Computed values

formula; symmetry; case; theory; result; expt.
Be; P6₃/mmc; +1.6% biaxial strain parallel to (0001), zero out-of-plane strain; optB86b-vdW; lowest zone-centre optic mode frequency (negative when imaginary) 457.1 cm-1; -
ordered Ta₀.₅Nb₀.₅C; P6̄m2; -; SevenNet-l3i5 (machine-learned potential); lowest zone-centre optic mode frequency (negative when imaginary) 144.8 cm-1; -
ordered Hg₀.₅Zn₀.₅S₀.₅Se₀.₅; R3m; +3% biaxial strain parallel to (0001), zero out-of-plane strain; CHGNet 0.3.0 (machine-learned potential); lowest zone-centre optic mode frequency (negative when imaginary) 22.05 cm-1; -
SrGa2; P6/mmm; -; DFT (r2SCAN); lowest zone-centre optic mode frequency (negative when imaginary) 72.00 cm-1; -
Cu₂PbZrS₄; Pm; -; PET-OMat-S (machine-learned potential); lowest zone-centre optic mode frequency (negative when imaginary) 36.31 cm-1; -
Al₂PN; P4̄m2; -; DFT (PBE); lowest zone-centre optic mode frequency (negative when imaginary) 211.7 cm-1; -
ordered SnS₀.₅Se₀.₅; -; two-dimensional crystal, uniaxial strain ε_xx = -1.2%, x ∥ shortest lattice vector; PET-OMAD-S (machine-learned potential); lowest zone-centre optic mode frequency (negative when imaginary) -61.55 cm-1; -
YAlN₂; R3̄m; -; DFT (PBEsol); "lowest zone-centre optic mode frequency (negative when imaginary) 167.3 cm-1; average ε_∞ 8.186"; -
RuNbN₂; P4/mmm; under an applied pressure of 9 GPa; DFT (PBE); lowest zone-centre optic mode frequency (negative when imaginary) -253.4 cm-1; -
ordered Sn₀.₂₅Si₀.₇₅; Fmm2; ε_biax = +0.75% in the (010) plane; SevenNet-l3i5 (machine-learned potential); lowest zone-centre optic mode frequency (negative when imaginary) 135.1 cm-1; -
Na₅AgF₆; P2/m; -; PET-MAD-S 1.6 (machine-learned potential); lowest zone-centre optic mode frequency (negative when imaginary) 73.55 cm-1; -
TiPdSi₂; P4/mmm; -; DFT (PBEsol); lowest zone-centre optic mode frequency (negative when imaginary) 87.32 cm-1; -
BiSbTe3; -; sheet, +3% biaxial strain in its plane; DFT (PBEsol); lowest zone-centre optic mode frequency (negative when imaginary) 42.12 cm-1; -
LaYO₃; P3m1; ε_biax = +3% in the (0001) plane; DFT (PBEsol); "lowest zone-centre optic mode frequency (negative when imaginary) 118.8 cm-1; average ε_∞ 4.751; long-wavelength refractive index n_∞ averaged over polarisation directions 2.180; refractive index difference n_e − n_o -0.014"; -
ordered ZnS₀.₅Se₀.₅; P3m1; ε_biax = +1% in the (0001) plane; DFT (PBE); "lowest zone-centre optic mode frequency (negative when imaginary) 60.98 cm-1; average ε_∞ 6.525; long-wavelength refractive index n_∞ averaged over polarisation directions 2.554"; -
antifluorite Na₂Se; Fm3̄m; -; DFT (PBEsol); "lowest zone-centre optic mode frequency (negative when imaginary) 160.7 cm-1; average ε_∞ 3.968; long-wavelength refractive index n_∞ averaged over polarisation directions 1.992; refractive index difference n_e − n_o 0.000"; -
CuPt-ordered In₀.₅Ga₀.₅Sb; R3m; -; PET-MAD-S 1.6 (machine-learned potential); lowest zone-centre optic mode frequency (negative when imaginary) 41.24 cm-1; -
tetragonal PbTiO3; P4mm; -0.5% biaxial strain in the (110) plane; DFT (PBEsol); "lowest zone-centre optic mode frequency (negative when imaginary) 87.33 cm-1; average ε_∞ 7.250; long-wavelength refractive index n_∞ averaged over polarisation directions 2.692"; "unstrained PbTiO3 (P4mm): electronic permittivity = 6.25; unstrained PbTiO3 (tetragonal, P4mm): refractive index = 2.75 (at 589 nm)"
Ru₂PtNiGe₄; Pm; -; MACE-MPA-0+D3(BJ) (machine-learned potential); lowest zone-centre optic mode frequency (negative when imaginary) 86.99 cm-1; -
WMoTe4; -; sheet; DFT (LDA); lowest zone-centre optic mode frequency (negative when imaginary) 75.00 cm-1; -
ordered Mg₀.₅Hg₀.₅Se₀.₅Te₀.₅; R3m; [11̄00] axis strained uniaxially by -4.5%; DFT (PBEsol); lowest zone-centre optic mode frequency (negative when imaginary) 27.22 cm-1; -
ordered ZnSn₀.₅Ge₀.₅N₂; Pc; -; r²SCAN+D3(BJ); lowest zone-centre optic mode frequency (negative when imaginary) 107.6 cm-1; -
YAg₂; I4/mmm; strained +0.75% in shear between [110] and [001]; DFT (PBE); lowest zone-centre optic mode frequency (negative when imaginary) 99.04 cm-1; -
ordered CdSe₀.₅S₀.₅; P4̄m2; ε_biax = +1.5% in the (001) plane; DFT (PBEsol); lowest zone-centre optic mode frequency (negative when imaginary) 47.23 cm-1; -